First-principles data

Formula; System; Theory; Tensile surface stress averaged over directions [N/m]
hcp Dy(0001); outermost layer Dy, subsurface Dy; DFT-r2SCAN; 0.9